PBE0-D3(BJ) gives gaseous [CaMe2]2 a shortest centre–ligand Ca–C bond length of 2.403 angstrom, a longest calcium-carbon distance from centre to ligand of 2.656 angstrom, an intrinsic atomic orbital charge on the central Ca of 1.71 e, a QTAIM atomic charge q(Ca) at the central atom of 1.53 e and an internuclear distance between the central atoms of 2.902 angstrom.